DFT results

HfPd<sub>6</sub>Cd (P4/mmm, #123), with the lattice vectors of HfPd<sub>6</sub>In / r²SCAN / lowest ω<sub>opt</sub>(Γ) (< 0 if imaginary) 89.38 cm^-1
Pt<sub>3</sub>Sb (P6<sub>3</sub>/mmc, #194) / GGA-PBEsol / E<sub>f</sub> -0.11 eV atom⁻¹
B<sub>4</sub>PAsSb<sub>2</sub> (I-42m, #121), ε<sub>biax</sub> = +3% in the (001) plane, all other strains zero / TM / calculated band gap E<sub>g</sub> 0.56 eV
FrCuO2 (Cmcm) / HSE / calculated band gap E<sub>g</sub> 2.93 eV
CdZn<sub>4</sub>O<sub>5</sub> (I4/mmm, #139) / HSE / volumetric mass density 7.152 g/cm3 / ⟨d<sub>NN</sub>⟩ 2.090 Å / lattice parameter a 3.118 Å / lattice parameter c 21.69 Å / average distance from the Cd site to its 6 nearest neighbors 2.250 Å
Ta<sub>4</sub>ZrNbC<sub>2</sub>N<sub>4</sub> (Cm, #8) / rMS-RPBEl (remark: doubtful: it includes the strain energy of another functional's geometry) / E<sub>f</sub> -0.78 eV atom⁻¹
Al<sub>2</sub>AsSb (P3m1, #156) / PBE0 / calculated band gap E<sub>g</sub> 1.57 eV
CdHg<sub>2</sub>ZnS<sub>4</sub> (Cm, #8) / r²SCAN / cell volume per atom 24.1 Å³ per atom